1. a free-standing (100) film of 6 cation layers cut from polar orthorhombic (Pca21) HfO2, polar axis c, with 2 × (O replaced by NH) on each face per 25 Å² cell: r²SCAN+rVV10 (remark: not checked against measurements) average nearest-neighbour bond length in cation plane 1 counted inwards from the surface (mean of upper and lower faces) 2.068 Å, average nearest-neighbour bond length in cation plane 2 counted inwards from the surface (mean of upper and lower faces) 2.131 Å, average nearest-neighbour bond length in cation plane 3 counted inwards from the surface (mean of upper and lower faces) 2.127 Å
2. unsupported 6-cation-layer (010) slab cleaved from ferroelectric o-ZrO2 (Pca21), polarization along c, HCl adsorbed on both sides, 2 per side per 27 Å² surface cell: r²SCAN+rVV10 (remark: not checked against measurements) average nearest-neighbour bond length in cation plane 1 counted inwards from the surface (mean of upper and lower faces) 2.227 Å, average nearest-neighbour bond length in cation plane 2 counted inwards from the surface (mean of upper and lower faces) 2.148 Å, average nearest-neighbour bond length in cation plane 3 counted inwards from the surface (mean of upper and lower faces) 2.150 Å
3. a free-standing (111) film of 5 cation layers cut from monoclinic (P21/c) Hf0.5Zr0.5O2, Hf and Zr in alternate planes, with 1 × (O replaced by 2 Cl) on each face per 49 Å² cell: r²SCAN+rVV10 (remark: not checked against measurements) average nearest-neighbour bond length in cation plane 1 counted inwards from the surface (mean of upper and lower faces) 2.169 Å, average nearest-neighbour bond length in cation plane 2 counted inwards from the surface (mean of upper and lower faces) 2.135 Å, average nearest-neighbour bond length in cation plane 3 counted inwards from the surface (mean of upper and lower faces) 2.134 Å